{"formula": "triclinic C4 Ge7 Si5", "sg": "P1, no. 1", "case": "P on the C site (PC) (site 1 of 4), 1 in every 8 substituted", "xc": "PET-OMat-S (machine-learned potential)", "ΔE_sub [eV]": -1.19}
{"formula": "rhombohedral Au3 Sr1", "sg": "R-3m, no. 166", "case": "(11-20) surface, 7.0-Å-thick slab", "xc": "r²SCAN+SOC", "remark": "doubtful: it includes the strain energy of another functional's geometry", "surface energy σ [J m⁻²]": 0.82}
{"formula": "TlCuMnSe2", "sg": "I-4m2", "case": "neutral Cu vacancy, 25-atom cell", "xc": "PBEsol", "remark": "not the ground state", "net spin magnetization integrated over the cell [μB]": 24, "maximum atom-resolved spin moment [μB]": 4.027}
{"formula": "tetragonal Cu1 Hf1 Ti1", "sg": "I4mm, no. 107", "xc": "r²SCAN+D3(BJ)+SOC", "density of states within about 0.2 eV of the Fermi energy [states/eV per atom]": 0.507, "mean Fermi speed [10⁵ m/s]": 3.405}
{"formula": "ZrPtSe2Te2", "sg": "P3m1", "case": "I substituting for Se (next to 3 Zr), 1 in 8", "xc": "vdW-DF-C09", "density of states within about 0.4 eV of the Fermi energy [states/eV per atom]": 0.320}
{"formula": "rhombohedral Cd1 Cl6 Na2 Sn1", "sg": "R3, no. 146", "case": "neutral Na vacancy (VNa) (site 2 of 2), 40-atom supercell, referenced to the pure elements", "xc": "PBEsol", "formation energy E_f [eV]": 3.55}
{"formula": "tetragonal Ni1 Rh3 Zn4", "sg": "P4/mmm, no. 123", "case": "Au on the Rh site (AuRh) (8-fold site), 1 in every 12 substituted", "xc": "r2SCAN", "ΔE_sub [eV]": -0.03}
{"formula": "trigonal Br6 Cr1 Mg1 Rb1", "sg": "P312, no. 149", "case": "(11-20) surface, 13.3-Å-thick slab", "xc": "HSE06", "mean NN distance [Å]": 2.591, "height difference between the highest and lowest nuclei in the film [Å]": 13.41, "shortest nearest-neighbor distance [Å]": 2.365}
{"formula": "monoclinic S2 Sn1 Te2 W1", "sg": "Cm, no. 8", "case": "isolated sheet, 1-layer-thick film", "xc": "rVV10", "cleaving energy [J m⁻²]": 0.45}
{"formula": "orthorhombic Fe1 Ga1 Ge1", "sg": "Fddd, no. 70", "case": "(0 1 0) surface, 4.3-Å-thick slab", "xc": "PET-OMat-S (machine-learned potential)", "surface energy σ [J m⁻²]": 1.10}
{"formula": "tetragonal Cu2 Pt9 Ti1", "sg": "P4/mmm, no. 123", "case": "neutral Cu vacancy (VCu), 48-site supercell", "xc": "r2SCAN", "density of states within about 0.4 eV of the Fermi energy [states/eV per atom]": 0.844}
{"formula": "rhombohedral Ga1 Ni2 Sc4 Zn1", "sg": "R-3m, no. 166", "case": "(10-10) surface, 6.6-Å-thick slab", "xc": "HSE06", "density of states within about 0.2 eV of the Fermi energy [states/eV per atom]": 0.445}
{"formula": "orthorhombic molybdenum diphosphide", "sg": "Cmc21, no. 36", "case": "In on the Mo site (InMo), 25% In-doped", "xc": "HSE06", "density of states within about 0.4 eV of the Fermi energy [states/eV per atom]": 0.226}
{"formula": "tetragonal Mg2 Pt1", "sg": "I4/mcm, no. 140", "case": "(1 0 1) surface, 6.3-Å-thick slab", "xc": "r2SCAN", "mean NN distance [Å]": 2.611, "height difference between the highest and lowest nuclei in the film [Å]": 4.709, "shortest nearest-neighbor distance [Å]": 2.566}
{"formula": "monoclinic Al5 Co2 Ni3", "sg": "C2/m, no. 12", "xc": "WC", "density of states within about 0.4 eV of the Fermi energy [states/eV per atom]": 0.586}
{"formula": "orthorhombic Cs1 Se3 V1", "sg": "C2221, no. 20", "xc": "r2SCAN", "unit-cell parameter a [Å]": 7.651, "unit-cell edge length b [Å]": 13.31, "cell parameter along the c axis [Å]": 5.750}
{"formula": "trigonal Ba3 Hf1 O9 Ti2", "sg": "P-3m1, no. 164", "case": "Ni on the Ti site (NiTi), 1 in every 4 substituted", "xc": "HSE06", "ΔE_sub [eV]": 8.84}
{"formula": "orthorhombic tin monosulfide", "sg": "Cmc21, no. 36", "case": "isolated sheet, 5-layer stack", "xc": "rVV10", "electron affinity (EA) [eV]": 3.67, "experiment": "SnS (Pnma): electron affinity = 3.65 eV (single crystal, 300 K, XPS and IPES)"}
{"formula": "post-perovskite calcium iridate", "case": "In on the Ir site (InIr), 1 in every 6 substituted", "xc": "r2SCAN", "unit-cell parameter a [Å]": 3.172, "unit-cell edge length b [Å]": 9.892, "cell parameter along the c axis [Å]": 7.332, "average distance from the impurity site to the 6 nearest atoms [Å]": 2.139, "change in average atomic volume [%]": 2.175}
{"formula": "tetragonal Au1 La1 Pt1 Si2", "sg": "P4/nmm, no. 129", "case": "(1 0 0) surface, 12.9-Å-thick slab", "xc": "SCAN+rVV10", "density of states within about 0.2 eV of the Fermi energy [states/eV per atom]": 0.448}
{"formula": "HfSi2", "sg": "C2/c", "case": "Rh substituting for Si (next to 4 Hf and 4 Si), 1 in 20", "xc": "r2SCAN", "density of states within about 0.4 eV of the Fermi energy [states/eV per atom]": 0.270}
{"formula": "orthorhombic Pd3 Sb2", "sg": "Ibam, no. 72", "case": "(0 1 0) surface, 16.3-Å-thick slab", "xc": "LDA", "remark": "doubtful: it includes the strain energy of another functional's geometry", "surface energy σ [J m⁻²]": 0.83}
{"formula": "orthorhombic Au3 Ba2 Si1", "sg": "Pmm2, no. 25", "case": "neutral interstitial C (C_i), 24-atom supercell, referenced to the pure elements", "xc": "HSE06", "remark": "doubtful: it includes the strain energy of another functional's geometry", "formation energy E_f [eV]": 0.66}
{"formula": "orthorhombic Mg1 O6 Pt3", "sg": "Cmmm, no. 65", "case": "Be on the Mg site (BeMg), 1 in every 4 substituted", "xc": "GW (G0W0@PBEsol)", "calculated largest spacing between adjacent energy levels near the Fermi level [eV]": 1.111, "calculated electronic gap between occupied and empty levels [eV]": 1.111}